Computed values

Task: estimate the HSE06+D3 result for triclinic C6Al2Cl10N2S4 (P-1).
Answer: longest S–neighbour distance in the first coordination sphere 1.703 Å

Task: estimate the HSE06+D3 result for triclinic C22H24S2 (P-1) (external pressure of 0.5 GPa).
Answer: longest S–neighbour distance in the first coordination sphere 1.733 Å and ΔV/V0 -4.149 %

Task: estimate the r2SCAN+D3(BJ) result for monoclinic C6Cl4S4 (P21/c) ([001] axis strained uniaxially by +1.2%).
Answer: longest S–neighbour distance in the first coordination sphere 1.759 Å and average transverse strain -0.860 %

Task: estimate the r2SCAN+rVV10 result for monoclinic PtVMoS6 (Cm) (external pressure of 4 GPa).
Answer: longest S–neighbour distance in the first coordination sphere 2.491 Å and ΔV/V0 -6.584 %

Task: estimate the DFT-HSE06 result for orthorhombic Cs2SeS2 (Cmc21).
Answer: longest S–neighbour distance in the first coordination sphere 2.214 Å

Q: What does r2SCAN+D3(BJ) give for monoclinic SbS2 (C2/m) (+1.5% biaxial strain parallel to (001))?
A: The longest S–neighbour distance in the first coordination sphere is 2.755 Å and the (001) out-of-plane strain is -1.943 %.

Task: estimate the DFT-r2SCAN result for Bi2AlS4I (C2/m) (+2% biaxial strain in the (001) plane).
Answer: longest S–neighbour distance in the first coordination sphere 2.663 Å and (001) out-of-plane strain -1.554 %

Task: estimate the HSE06+D3 result for dimorphite (As4S3) (external pressure of 1 GPa).
Answer: longest S–neighbour distance in the first coordination sphere 2.237 Å and ΔV/V0 -11.06 %